Computed values

a Pca2_1 HfO2 (111) slab in vacuum (5 cation layers) (polar axis c, with 3 HCl taken up on each face per 45 Å² cell) was studied in r2SCAN+rVV10 (remark: not checked against measurements), where its spacing between cation layers 1 and 2 (counted from the polarization's positive face) equals 2.867 Å, its spacing between cation layers 2 and 3 (counted from the polarization's positive face) equals 2.977 Å, its spacing between cation layers 3 and 4 (counted from the polarization's positive face) equals 2.966 Å and its spacing between cation layers 4 and 5 (counted from the polarization's positive face) equals 3.011 Å.